Computed values

Compound & Space group & System & Functional & Orientation-averaged phonon thermal conductivity at 300 K calculated with the HSE06 hybrid functional [W/m·K] & Phonon thermal conductivity κ_ph in the direction where it is lowest, from the Boltzmann equation with HSE06 at 300 K [W/m·K] & max/min LTC anisotropy at 300 K (DFT-HSE06 + BTE) & Mean relative phonon linewidth at 300 K (HSE06) [%] & Relative weight of the Wigner coherence term in κ_lat at 300 K (BTE with the HSE06 hybrid functional) [%] \\
\hline
AgVTeO₆ & Cc & temperature: 300 & Boltzmann equation in the hybrid HSE06 & 1.37 & 1.21 & 1.22 & 3.9 & 51.03 \\